Simulation summary

| Formula | Symmetry | System | Functional | Result |
|---|---|---|---|---|
| trigonal ordered Ga0.875Al0.125S | P3m1 | - | rVV10 | elastic constant C33 41.18 GPa; elastic constant C44 9.27 GPa; Poisson's ratio (Hill average) 0.259; hole mass (harmonic mean over directions) 0.399 m_e |
| rhombohedral SrB2S4 | R-3 | - | r²SCAN | elastic constant C33 28.60 GPa; elastic constant C44 4.21 GPa; Poisson's ratio (Hill average) 0.336 |
| tetragonal AuTaF6 | P4_2/mcm | lattice fixed to that of AgTaF6 | HSE | elastic constant C33 43.56 GPa; elastic constant C44 0.73 GPa; Poisson's ratio (Hill average) 0.458 |
| tetragonal HfAlN | P4/nmm | - | r²SCAN | elastic constant C33 148.2 GPa; elastic constant C44 82.02 GPa; Poisson's ratio (Hill average) 0.235; longitudinal speed of sound in a polycrystal 5.492 km/s; transverse speed of sound in a polycrystal 3.231 km/s; elastic Debye temperature 450.4 K |